{"compound": "triclinic In2Al4N3P3", "space_group": "P1", "system": "Zn_In defect (site 1 of 2), 1 in 4", "method": "DFT-LDA", "DOS within ~0.4 eV of E_F [states/eV per atom]": 0.125}
{"compound": "tetragonal TaRuO4 (110)", "space_group": "I41md", "system": "9.6 Å film", "method": "r2SCAN meta-GGA", "E_vac − E_CBM [eV]": 6.24}
{"compound": "cubic V4AgTe8 (001)", "space_group": "F-43m", "system": "5.4 Å film", "method": "HSE06 hybrid DFT", "remark": "doubtful", "work function Φ [eV]": 5.66}
{"compound": "tetragonal ScNi2Cu4", "space_group": "I4/mmm", "method": "DFT-LDA", "DOS within ~0.4 eV of E_F [states/eV per atom]": 0.675}